crystal, space group, case, measured, method, remark, maximum local spin moment [μ_B]
Sr₂CoTcO₆, I4/m, -, -, HISS, not the ground state, 2.707
CsCr₅S₈, C2/m, -, -, DFT-r2SCAN, not the ground state, 2.927
ErBi₂O₄I, P4/mmm, -, -, GAM, -, 2.629
delafossite ScCuO₂, R3̄m, "As_Cu center, substitution level 1/7", -, PBEsol+U, "doubtful: differences from other cells or methods may come from unequal k-meshes, smearings or other settings", 0.866
2H-tin disulfide, -, "Ta_Sn center, substitution level 1/9", -, r2SCAN+rVV10, -, 0.398
SrRuFeO₆ (112̄0) surface, P312, 10.1 Å thick film, -, DFT-HSE06, -, 3.017
TiAg₂Al, -, "(110)-oriented film, roughly 8 angstroms thick", -, vdW-DF-C09, -, 1.280
ScVP₂O₈, C2/m, -, -, r2SCAN+D3(BJ), -, 1.623
PdSnSe3, C2/m, "neutral Sn vacancy, 30-atom cell", -, DFT-PBEsol, -, 0.000
ZnSnSb2, I-42d, "Pb substituting for Zn, 1 in 10", -, DFT-HSE06, -, 0.000
Mn2NiO8, P-3, "sheet, 3 layers", -, DFT-r2SCAN, -, 1.496
La₃Cr₂N₆ (101) surface, I4/mmm, 3.7 Å thick film, -, DFT-PBEsol, doubtful, 1.173
IGZO (InGaZnO₄), R3m, "Li_In center, substitution level 1/4", -, DFT-PBEsol, doubtful: this method may have relaxed the cell to another structure than the given one, 0.268
KNaGdTaO5, P4/nmm, "(100) surface, 8.5 Å film", -, DFT-HSE06, -, 6.952
copper selenate (CuSeO₄), C2/c, -, "CuSeO4 (Pnma): ordered moment 0.9 μB (for Cu, 7.2 K)", r2SCAN+D4, -, 0.697
CuPtF₆ (101̄0) surface, R3̄, 7.2 Å thick film, -, HSE12s, -, 1.244